formula  space group  system  theory  remark  result
Al2CuCo3  No. 99  -  DFT (LDA)  -  DOS within ~0.4 eV of EF 0.871 states/eV per atom; spin polarization near the Fermi level -33.11 %; highest spin moment of any atom 1.300 μB
Ba2TaNbO6  Fm-3m  -  rMS-RPBEl  -  DOS within ~0.4 eV of EF 0.269 states/eV per atom; ΔH_mix relative to BaNbO3 (Pm-3m) and BaTaO3 (Pm-3m) -6.948 meV/atom
TaO  Fm-3m  -  M06-SX  -  DOS within ~0.4 eV of EF 0.466 states/eV per atom
AuPSe2  No. 1  -  DFT (LDA)  -  DOS within ~0.4 eV of EF 0.246 states/eV per atom
YLaSbSe  No. 10  -  HISS  -  DOS within ~0.4 eV of EF 0.350 states/eV per atom; largest normal-mode wavenumber at the simulation cell's Brillouin-zone center 185.4 cm^-1
MoTe3S8  No. 166  -  rVV10  -  DOS within ~0.4 eV of EF 0.380 states/eV per atom; spin polarization near the Fermi level 1.05 %; isotropic shear modulus μ (Hill approximation) 16.67 GPa; Hill-averaged Young's modulus 43.10 GPa; C11 102.1 GPa; C12 31.82 GPa
NbPbP2O8  No. 12  at the lattice parameters of BaNbP2O8  HISS  doubtful: a missing or small moment may come from starting with too little spin, or none  DOS within ~0.4 eV of EF 0.185 states/eV per atom
BiSe2  Ibam  -  TPSS  -  DOS within ~0.4 eV of EF 0.253 states/eV per atom
Y3ZnAl2  P4/mmm  -  SG4  -  DOS within ~0.4 eV of EF 0.551 states/eV per atom
CuIr2Ta  No. 71  -  DFT (LDA)  -  DOS within ~0.4 eV of EF 0.554 states/eV per atom
B5N3AsP  No. 38  -  TPSS  -  DOS within ~0.4 eV of EF 0.134 states/eV per atom
Nb3ZrN4  No. 221  -  hybrid DFT (HSE06)  -  DOS within ~0.4 eV of EF 0.386 states/eV per atom